DFT results

compound; symmetry; functional; result
U2RhC2; I4/mmm; PBEsol with Hubbard-I f levels; calculated Hubbard-I band gap, where it vanishes or is determined by a 4f level 0.0 eV
Ba3Ga2O5Cl2; I4/mmm; r²SCAN+rVV10; net magnetization 0.00 μB per atom